formula; system; theory; remark; result
P(OMe)3 adsorbed on α-cristobalite SiO2(101) with 4.9 single silanols per nm²; coverage 0.61 per nm², intact; rev-vdW-DF2//r2SCAN+rVV10; the same calculation in r2SCAN+rVV10 missed its lab check; adsorption energy (negative if bound) -0.76 eV
Hf(NEtMe)4 adsorbed on fluorinated α-Al2O3(0001), with 15.3 bridging F per nm²; non-dissociative adsorption, θ = 0.73 nm⁻²; rev-vdW-DF2//r2SCAN+rVV10; not checked against measurements; adsorption energy (negative if bound) -0.64 eV
AlHMe2 adsorbed on Si(100)-(2×1), with one H on each dimer atom; non-dissociative adsorption, θ = 0.85 nm⁻²; RPBE-D3//r2SCAN+rVV10; "not checked against measurements; counts from the monomer, though the vapour can be largely dimers; at best metastable, as a reacted form is lower in r2SCAN+rVV10"; adsorption energy (negative if bound) -0.57 eV
CH3CH2CHCH2/Mo(110); -; RPBE//rev-vdW-DF2; the same calculation in rev-vdW-DF2 missed its lab check; "adsorption energy E_ads (negative = bound) -0.64 eV; formation energy ΔE_f with respect to gaseous CH4 and H2 3.18 eV"
CH3CCN(CH3)CH3 adsorbed on Al/Ni-terminated NiAl(110); -; optB88-vdW//rev-vdW-DF2; the same calculation in rev-vdW-DF2 missed its lab check; "adsorption energy E_ads (negative = bound) -2.24 eV; ΔE_form with CH4, NH3 and H2 gases as the energy reference 4.88 eV"
pyrrole adsorbed on bare anatase TiO2(101); coverage 0.86 per nm², intact; RPBE-D3//r2SCAN+rVV10; -; adsorption energy (negative if bound) -0.76 eV
N2H4 on CH2CHCH2-precovered Rh(111) (2.0 CH2CHCH2/nm²); slab area 1.01 × 10⁻¹⁴ cm² per cell; RPBE//rev-vdW-DF2; the same calculation in rev-vdW-DF2 missed its lab check on clean surfaces; "adsorption energy E_ads (negative = bound) -0.40 eV; change in adsorption energy relative to the clean surface (positive = weaker binding) 0.19 eV"
PF3 adsorbed on Al-terminated RuAl(100); -; r2SCAN+rVV10//rev-vdW-DF2; "the same calculation in rev-vdW-DF2 missed its lab check; an adsorbate has partly split; some starts fell apart, so it may be short-lived"; "adsorption energy E_ads (negative = bound) -1.65 eV; ΔE_form with HF, PH3 and H2 gases as the energy reference -3.04 eV"
CH3CH(CH3)NH2(ads) on CoSi2(111) with Si termination; -; rev-vdW-DF2; this method missed its lab check; "adsorption energy E_ads (negative = bound) -1.24 eV; ΔE_form with CH4, NH3 and H2 gases as the energy reference 0.84 eV"
atomic F adsorbed on Mo/Si-terminated tetragonal MoSi2(110); -; RPBE//rev-vdW-DF2; the same calculation in rev-vdW-DF2 missed its lab check; "adsorption energy E_ads (negative = bound) -4.48 eV; formation energy ΔE_f with respect to gaseous HF and H2 -0.80 eV"
SiH2Cl2 adsorbed on Si0.5Ge0.5(100)-(2×1), with one Cl on each dimer atom; coverage 0.82 per nm², intact; RPBE-D3//r2SCAN+rVV10; "not checked against measurements; one random arrangement of the alloy"; adsorption energy (negative if bound) -0.23 eV
cyclo[C(CH2CH3)CH2CH2CH2CH] adsorbed on Ir(111); -; rev-vdW-DF2; this method missed its lab check; "adsorption energy E_ads (negative = bound) -1.49 eV; formation energy ΔE_f with respect to gaseous CH4 and H2 4.39 eV"
SiH4/β-Si3N4(0001) adsorption system with site densities of 6.0 per nm² for OH and 6.0 per nm² for NH; non-dissociative adsorption, θ = 0.67 nm⁻²; CCSD(T)-corrected RPA+rSE//r2SCAN+rVV10; "not checked against measurements; the surface is metastable, as it has a lower form"; adsorption energy (negative if bound) -0.24 eV
GeH4 on the (001) face of fluorinated monoclinic HfO2 with 7.6 bridging F/nm²; non-dissociative adsorption, θ = 0.95 nm⁻²; rev-vdW-DF2//r2SCAN+rVV10; "not checked against measurements; one of several forms of this termination; the surface is metastable, as it has a lower form"; adsorption energy (negative if bound) -0.35 eV
atomic H adsorbed on hydroxylated rutile SnO2(110), with 4.7 terminal OH and 4.7 bridging OH per nm²; 0.78 adsorbates per nm²; rev-vdW-DF2//r2SCAN+rVV10; "not checked against measurements; a self-trapped state could be lower; the gap nearly closes, so it's sensitive to the cell and method; depends on the slab's thickness; a bond of the surface opens"; "adsorption energy (negative if bound) -2.95 eV; adsorption energy relative to ½ H2 -0.52 eV"
1,3-dimethylimidazol-2-ylidene adsorbed on bare Cu(111); non-dissociative adsorption, θ = 1.14 nm⁻²; r2SCAN+rVV10; this method missed its lab check; adsorption energy (negative if bound) -1.76 eV